DD-RSH-CAM with spin-orbit coupling run on InLuO3 (Ibca) finished: calculated excess of the least direct gap over the band gap by DD-RSH-CAM = 0.00 eV